Calculated properties

* O interstitial near the amorphous Al₂O₃/amorphous In₃GaZn₂O₈ interface, 2.6 Å inward from interface 2 in amorphous In₃GaZn₂O₈, bonded to 1 O + 1 Zn at q = +1 and to 1 Ga + 1 In + 1 Zn at q = -2: HSE06 (remark: one site in one model; a metastable level; its depth differs with its charge; this method missed its lab check) E_t − E_v (-1/-2), a-In₃GaZn₂O₈ 1.24 eV, thermodynamic transition level (-1/-2), energy below the conduction band minimum of amorphous In₃GaZn₂O₈ 1.03 eV, E_t − E_v (-1/-2), a-Al₂O₃ 1.73 eV, thermodynamic transition level (-1/-2), energy below the conduction band minimum of amorphous Al₂O₃ 3.71 eV